With PBEsol, we obtain for MgH2TeO5 in C2/c a mean distance from the Te site to its 4 nearest neighbours of 1.827 Å.

Calculations on CuSbTe2O8 in Pm (on the lattice of CuSbSe2O8) with PBEsol (remark: doubtful) yield a mean distance from the Te site to its 4 nearest neighbours of 1.857 Å.

With r²SCAN, we obtain for Cd3ZnTe4 in Pm a mean distance from the Te site to its 4 nearest neighbours of 2.794 Å.